Simulation summary

CaMo2O4 (I41/amd), +3.6% uniaxial strain along [100]
functional: DFT-r2SCAN
minimum optical phonon frequency ω_min at the Γ point (imaginary modes negative): -166.8 cm-1